First-principles data

compound  space group  system  theory  remark  result
Mg6TiO8  Fm-3m  -1% uniaxial strain along [001]  rigid-ion Morse (force field)  without LO-TO splitting  highest zone-center phonon frequency 783 cm⁻¹
Ni2NdMgP2  P-3m1, no. 164  -  SevenNet-l3i5 (machine-learned potential)  -  lowest optical phonon at the zone centre (negative if imaginary) 102.1 cm⁻¹